Calculations on Al–Cp bond cleavage in adsorbed Al(CH3CH(CH2)CH3)(Cp) that leaves both Al(CH3CH(CH2)CH3) and Cp bound to Al/Ni-terminated NiAl(110) with RPBE//rev-vdW-DF2 (remark: this method puts whole depositions too far uphill) yield a reaction energy for separately adsorbed reactants and products of 0.05 eV. With rev-vdW-DF2//r²SCAN+rVV10, we obtain for the reaction Ti(NMe2)4 → C8H23N4Ti* + H* (by C-H scission; Ti(NMe2)4 = tetrakis(dimethylamido)titanium) at a full inhibitor layer of (dimethylamino)trimethylsilane (bound by SiMe3(NMe2) → SiC5H14N* + ½ H2; 1.9 per nm²), less one molecule per cell, on clean ruthenium (0001) surface (1.57 nm² supercell) (remark: not checked against measurements; the inhibitors move aside, over an unknown barrier) a reaction energy with the products still adsorbed, referenced to the separated reactants of -2.68 eV. With rev-vdW-DF2, we obtain for dissociation of adsorbed CH3OH into CH2OH* and H* on Si-terminated C54 TiSi2(111) (remark: not checked against measurements) a reaction energy for separately adsorbed reactants and products of 0.19 eV. Calculations on the reaction AcOH → OAc* + H* (by O-H scission, opening one of the surface's Si-N bonds; AcOH = acetic acid) on beta-Si3N4 (0001) with 6.0 OH and 6.0 NH groups per nm² (1.50 nm² supercell) with optB88-vdW//r²SCAN+rVV10 (remark: not checked against measurements; the slab has a lower form) yield a reaction energy with the products still adsorbed, referenced to the separated reactants of 0.70 eV. Calculations on the reaction acac* → CH3C(CH)O* + CH3CO* on Al/Co-terminated CoAl(110) (acac: acetylacetonate) with r²SCAN+rVV10//rev-vdW-DF2 (remark: not checked against measurements; the slab's lower magnetic state isn't used) yield a reaction energy for separately adsorbed reactants and products of -0.05 eV. Calculations on the reaction Ge-H* + Ge2H6 → Ge-GeH3* + GeH4 on H-passivated Ge(100)-2×1 with each dimer atom bonded to one H (1.28 nm² supercell) with optB88-vdW//r²SCAN+rVV10 (remark: not checked against measurements) yield a reaction energy with the products still adsorbed, referenced to the separated reactants of -0.55 eV, an overall reaction energy, separated reactants to separated products of -0.34 eV and a gaseous product desorption energy of 0.20 eV. Calculations on the reaction Co(C2H5)Cl* → CoCl* + C2H5* on Co(0001) with r²SCAN+rVV10//rev-vdW-DF2 (remark: this method puts whole depositions too far uphill) yield a reaction energy for separately adsorbed reactants and products of -0.03 eV. Calculations on the splitting of surface-bound HF into adsorbed fluorine and hydrogen atoms on Ir(211) with rev-vdW-DF2 (remark: not checked against measurements) yield a reaction energy for separately adsorbed reactants and products of -0.85 eV. With optB88-vdW//rev-vdW-DF2, we obtain for the reaction dmap* → CH3CHCH2N(CH3)CH3* + O* on Ni/Si-terminated NiSi(111) (dmap: 1-dimethylamino-2-propoxide) (remark: not checked against measurements) a reaction energy for separately adsorbed reactants and products of -1.21 eV. Calculations on the reaction [C2H3O2]* + Ru(tmm)(CO)3 → [C2H3O2]Ru(tmm)(CO)2* + CO (Ru(tmm)(CO)3 = tricarbonyl(trimethylenemethane)ruthenium) at a full inhibitor layer of acetic acid (bound by AcOH + OH* → C2H3O2* + H2O; 3.4 per nm²), less one molecule per cell, on amorphous WO3 with 4.1 OH/nm² (model of the native oxide on W) (1.46 nm² supercell) with rev-vdW-DF2//r²SCAN+rVV10 (remark: not checked against measurements; one patch of a glass that a learned potential made) yield a reaction energy with the products still adsorbed, referenced to the separated reactants of 0.83 eV and an overall reaction energy, separated reactants to separated products of 1.08 eV. With rev-vdW-DF2//r²SCAN+rVV10, we obtain for the etch step (*Si)2SiBr2 → the surface without it + SiBr2(g) (SiBr2 leaving; once the site has reacted with 1 Br2) on dimer-reconstructed Si(100)-(2×1) surface with each dimer atom capped by one Br (1.18 nm² surface cell) (remark: r2SCAN+rVV10 missed its lab check on desorption; includes the strain of a crowded layer; one ligand starts as a bridge to another atom) an energy of reaction with the products at infinite separation of 0.41 eV. Calculations on the reaction O-H* + HfCp2Me2 → O-Hf(C5H5)2Me* + CH4 (HfCp2Me2 = bis(cyclopentadienyl)dimethylhafnium) at a full inhibitor layer of butylphosphonic acid (bound by BuPO3H2 + OH* → PC4H10O3* + H2O; 3.4 per nm²), less one molecule per cell, on amorphous SiO2 surface bearing 4.1 OH groups per nm² (1.45 nm² supercell) with r²SCAN+rVV10 (remark: not checked against measurements; a spectator ligand has slipped on or left its metal; one patch of a glass that a learned potential made; the slab has a lower form) yield a reaction energy with the products still adsorbed, referenced to the separated reactants of -0.86 eV and an overall reaction energy, separated reactants to separated products of -1.14 eV.